DFT results

Calculations on tetragonal Br6GaSnY in P42nm with r2SCAN+rVV10 yield a mean Bader charge (Y) of 2.08 e, a mean Bader charge (Ga) of 0.70 e, a mean Bader charge (Sn) of 1.24 e and a mean Bader charge (Br) of -0.67 e.
With r2SCAN+U, we obtain for rhombohedral O6VY3 in R-3 a mean Bader charge (Y) of 2.21 e, a mean Bader charge (V) of 1.95 e and a mean Bader charge (O) of -1.43 e.
Calculations on La2Pt4BiSb3 in P-4m2 with r2SCAN yield a mean Bader charge (La) of 1.66 e, a mean Bader charge (Pt) of -1.12 e, a mean Bader charge (Bi) of 0.37 e and a mean Bader charge (Sb) of 0.27 e.
With r2SCAN, we obtain for tetragonal BeGeO4Sr in I-4 a mean Bader charge (Sr) of 1.66 e, a mean Bader charge (Be) of 1.76 e, a mean Bader charge (Ge) of 2.46 e and a mean Bader charge (O) of -1.47 e.
With r2SCAN, we obtain for monoclinic AsS3Si2Y6 in C2/m a mean Bader charge (Y) of 1.78 e, a mean Bader charge (Si) of -2.08 e, a mean Bader charge (As) of -1.88 e and a mean Bader charge (S) of -1.55 e.
Calculations on monoclinic CrO6Y2 in C2/c with r2SCAN yield a mean Bader charge (Y) of 2.26 e, a mean Bader charge (Cr) of 2.18 e and a mean Bader charge (O) of -1.12 e.
Calculations on tetragonal La5SrTe8 in I-4 with r2SCAN+rVV10 yield a mean Bader charge (Sr) of 1.45 e, a mean Bader charge (La) of 1.67 e and a mean Bader charge (Te) of -1.22 e.
With r2SCAN+rVV10, we obtain for orthorhombic Ag3SbTe4 in Pmn21 a mean Bader charge (Ag) of 0.14 e, a mean Bader charge (Sb) of 0.55 e and a mean Bader charge (Te) of -0.24 e.
With r2SCAN+rVV10, we obtain for AgTa2S4 in P-3m1 a mean Bader charge (Ag) of 0.50 e, a mean Bader charge (Ta) of 1.75 e and a mean Bader charge (S) of -1.00 e.
Calculations on tetragonal CrMnTiV in P4mm with r2SCAN yield a mean Bader charge (Ti) of 0.99 e, a mean Bader charge (V) of 0.48 e, a mean Bader charge (Cr) of -0.64 e and a mean Bader charge (Mn) of -0.82 e.
Calculations on Mg2Ni4Si3 in Cmce with r2SCAN yield a mean Bader charge (Mg) of 1.63 e, a mean Bader charge (Ni) of -0.80 e and a mean Bader charge (Si) of -0.02 e.
With r2SCAN+rVV10, we obtain for monoclinic Ge2I6Sr in C2/m a mean Bader charge (Sr) of 1.52 e, a mean Bader charge (Ge) of 0.76 e and a mean Bader charge (I) of -0.51 e.
With r2SCAN+U, we obtain for trigonal CoCu2GaO4 in P-3m1 a mean Bader charge (Cu) of 0.60 e, a mean Bader charge (Co) of 1.50 e, a mean Bader charge (Ga) of 2.00 e and a mean Bader charge (O) of -1.17 e.
With r2SCAN, we obtain for monoclinic Ca4In5Pt2 in P2/m a mean Bader charge (Ca) of 1.36 e, a mean Bader charge (Pt) of -1.48 e and a mean Bader charge (In) of -0.50 e.
Calculations on monoclinic InKS2 in C2/c with r2SCAN+rVV10 yield a mean Bader charge (K) of 0.84 e, a mean Bader charge (In) of 1.32 e and a mean Bader charge (S) of -1.08 e.
Calculations on rhombohedral Fe6Ga in R-3m with r2SCAN yield a mean Bader charge (Fe) of 0.01 e and a mean Bader charge (Ga) of -0.08 e.
Calculations on orthorhombic Au3Cu4In in Pmma with r2SCAN yield a mean Bader charge (Cu) of 0.22 e, a mean Bader charge (Au) of -0.49 e and a mean Bader charge (In) of 0.58 e.
Calculations on tetragonal In2PdRh2Sc5 in P4/mbm with r2SCAN yield a mean Bader charge (Sc) of 1.48 e, a mean Bader charge (Rh) of -1.91 e, a mean Bader charge (Pd) of -2.02 e and a mean Bader charge (In) of -0.78 e.
With r2SCAN+rVV10, we obtain for trigonal Br6CsHfRb in P-31c a mean Bader charge (Cs) of 0.87 e, a mean Bader charge (Rb) of 0.87 e, a mean Bader charge (Hf) of 2.35 e and a mean Bader charge (Br) of -0.68 e.
Calculations on C10H10F2N6O6 in P21/c with r2SCAN+rVV10 yield a mean Bader charge (C) of 1.22 e, a mean Bader charge (H) of 0.48 e, a mean Bader charge (O) of -1.26 e, a mean Bader charge (N) of -1.34 e and a mean Bader charge (F) of -0.68 e.
Calculations on triclinic Ag2Ga5Zn2 in P-1 with r2SCAN yield a mean Bader charge (Ag) of -0.37 e, a mean Bader charge (Zn) of 0.17 e and a mean Bader charge (Ga) of 0.08 e.
Calculations on CdH2I2 in I4/mcm with r2SCAN+rVV10 yield a mean Bader charge (Cd) of 0.84 e, a mean Bader charge (H) of -0.01 e and a mean Bader charge (I) of -0.41 e.
Calculations on tetragonal AuHf2Ta in P4/mmm with r2SCAN yield a mean Bader charge (Hf) of 1.11 e, a mean Bader charge (Ta) of -0.72 e and a mean Bader charge (Au) of -1.50 e.
With r2SCAN+rVV10, we obtain for orthorhombic dicesium trisulfide in Cmc21 a mean Bader charge (Cs) of 0.80 e and a mean Bader charge (S) of -0.53 e.
With r2SCAN+rVV10, we obtain for trigonal Pt2SbTe3 in P-3m1 a mean Bader charge (Pt) of -0.57 e, a mean Bader charge (Sb) of 0.47 e and a mean Bader charge (Te) of 0.23 e.
With r2SCAN, we obtain for orthorhombic CmFeC2 in Amm2 a mean Bader charge (Cm) of 1.61 e, a mean Bader charge (Fe) of 0.46 e and a mean Bader charge (C) of -1.04 e.
Calculations on orthorhombic Ga2La3Ni2 in Pbcm with r2SCAN yield a mean Bader charge (La) of 1.15 e, a mean Bader charge (Ni) of -0.82 e and a mean Bader charge (Ga) of -0.90 e.
With r2SCAN+rVV10, we obtain for rhombohedral InSbSn in R3m a mean Bader charge (In) of 0.31 e, a mean Bader charge (Sn) of 0.19 e and a mean Bader charge (Sb) of -0.50 e.
Calculations on rhombohedral C2H30MgO18S2 in R-3 with r2SCAN+rVV10 yield a mean Bader charge (Mg) of 1.78 e, a mean Bader charge (H) of 0.53 e, a mean Bader charge (C) of -0.18 e, a mean Bader charge (O) of -1.33 e and a mean Bader charge (S) of 3.35 e.
Calculations on W2IrB2 in Immm with r2SCAN yield a mean Bader charge (W) of 1.02 e, a mean Bader charge (Ir) of -1.00 e and a mean Bader charge (B) of -0.52 e.
With r2SCAN, we obtain for tetragonal Bi2FeHf2Ni in I-42d a mean Bader charge (Hf) of 1.46 e, a mean Bader charge (Fe) of -0.90 e, a mean Bader charge (Ni) of -0.95 e and a mean Bader charge (Bi) of -0.54 e.
With r2SCAN, we obtain for orthorhombic HfRh6Zn5 in Cmmm a mean Bader charge (Hf) of 1.75 e, a mean Bader charge (Rh) of -0.64 e and a mean Bader charge (Zn) of 0.42 e.